Compound & Symmetry & Functional & Remark & Result \\
\hline
OsPZr & P$\bar{6}$2m & r²SCAN+rVV10 & with spin-orbit coupling & signed distance to the hull of all other phases (positive above) 37 meV atom⁻¹ \\
Pt$_8$Y & I4/mmm & r2SCAN & with spin-orbit coupling & signed distance to the hull of all other phases (positive above) 59 meV atom⁻¹ \\
BaPbO2 & C2/c & vdW-DF-cx & with spin-orbit coupling & signed distance to the hull of all other phases (positive above) 34 meV atom⁻¹ \\
O$_{20}$Sn$_7$Ti$_3$ & Cmmm & r2SCAN & - & signed distance to the hull of all other phases (positive above) 22 meV atom⁻¹; cohesive energy per atom 5.41 eV atom⁻¹ \\